Calculated properties

Nb4Mo5 [I4/mmm], Hf substituting for Nb, 1 in 12 by r2SCAN+rVV10+SOC → mean density of states in a window of roughly ±0.4 eV centred on E_F 0.616 states/eV per atom
tetragonal CdSn2Te3 [I4/mmm], Sn-site Ge, on 1 of 10 sublattice sites by DFT (r2SCAN) → mean density of states in a window of roughly ±0.4 eV centred on E_F 0.175 states/eV per atom
Nb7Ru6B8 [P6/m] by hybrid DFT (HSE06) → mean density of states in a window of roughly ±0.4 eV centred on E_F 0.275 states/eV per atom
Pt, substitutional Fe impurity, on 1 of 27 sublattice sites by rev-vdW-DF2 (remark: doubtful) → mean density of states in a window of roughly ±0.4 eV centred on E_F 1.410 states/eV per atom, total spin magnetic moment of the cell 5.231 μB